Simulation summary

compound, symmetry, system, functional, E_vac − EF [eV]
Ca6Ta7N14, P-1, (3-11)-oriented surface, r2SCAN, 2.04
Zr6RuOs2, I4/mcm, (116)-oriented surface, r2SCAN, 3.89
CoAg3, P4/nmm, (001)-oriented surface, r2SCAN, 4.22
CaInSn, P63/mmc, (10-14) surface, PBEsol, 4.01
Nb4As3Se, P-6m2, (0001)-oriented surface, PBEsol, 4.97
CaLa3In2, P4/mmm, (110)-oriented surface, PBEsol, 3.13
K2Cu3Se3, Cmc21, (110)-oriented surface, r2SCAN+rVV10, 3.71
BaZnGe3, I4mm, (100)-oriented surface, r2SCAN, 3.59
Sc2NS, R-3m, (10-14)-oriented surface, r2SCAN, 2.59
TaIr, Pmma, (102)-oriented surface, r2SCAN, 4.51
Hf2As3, P4/nmm, (111)-oriented surface, r2SCAN, 4.29
KYHf2N4, R-3m, (0001)-oriented surface, r2SCAN, 1.57
Mo3Ir, Pm-3n, (110) surface, PBEsol, 4.39
Li2Ga, Cmcm, (100)-oriented surface, r2SCAN, 2.59
Ni3N, P6322, "(11-21) surface, no spin", r2SCAN, 5.12
BiTh2Te3, P-4m2, (001)-oriented surface, r2SCAN+rVV10, 3.72
Sc2HfB6, P6/mmm, (10-13) surface, r2SCAN, 3.91
Ta3Nb3V2Ir8Ge8, P-4, (110)-oriented surface, r2SCAN, 4.51
Pt5AlTe2, I4/mmm, (001)-oriented surface, r2SCAN+D4, 3.97
DyMgPdAg, F-43m, (110) surface, r2SCAN, 3.45
YAlSi, P-6m2, (11-22)-oriented surface, r2SCAN, 4.00
Rb3Au3Zn4, P-3m1, (10-13) surface, r2SCAN, 2.59
DyMgB4, Cmmm, (001)-oriented surface, r2SCAN, 3.53
Sc2SbO2, I4/mmm, (103)-oriented surface, r2SCAN, 3.97